Computed values

[r2SCAN+rVV10] freestanding (112)-oriented tetragonal HfO2 (P42/nmc) thin film with a thickness of 8 cation layers, hkl for a 3.6 × 3.6 × 5.2 Å cell, surface substitution of 1 × (2 N for 3 O) per 36 Å² cell per side (remark: not checked against measurements; it may have no barrier to the lower form; only metastable): σ_surf along the 5.04 Å cell vector (tension-positive convention) = -4.28 N/m, surface stress f_⊥ (perpendicular to the 5.04 Å cell edge, positive for tension) = 5.25 N/m, abs. shear surface stress (along the 5.04 Å cell axis) = 0.27 N/m